Crystal; Space group; Case; Method; Remark; Result
Sc3VRu4; P4/mmm; Hf substituting for Sc (14-fold site), 1 in 12; PBEsol; -; near-Fermi-level density of states (DOS, window half-width ≈ 0.4 eV) 0.593 states/eV per atom
monoclinic CaThI6; C2/m, no. 12; -; HSE06+D3(BJ); -; theoretical Eg 3.47 eV
tetragonal Pt3Al; P4/mbm, no. 127; W_Pt (site 3 of 3), 1 out of 24; AM05; doubtful: it includes the strain energy of another functional's geometry; substitution energy 1.06 eV
(110) cubic Ra2PbTeO6 surface; Fm-3m, no. 225; 12.3 Å thick; HISS; -; theoretical Eg (direct) 3.453 eV